First-principles data

Q: What does r²SCAN on r²SCAN+rVV10 geometries give for one He atom in amorphous phosphosilicate with a 1:8 phosphorus-to-silicon atom ratio (represented by Si$_{32}$P$_4$O$_{74}$) (lowest-energy interstitial site of one cell, centre 2.95 Å from the nearest pristine host atom, shortest contact with the host He···O 2.96 Å) (remark: not checked against measurements; the glass is a bond-switching model)?
A: The binding energy of the dissolved species in the host (free gas as zero, negative if bound) is 0.00 eV.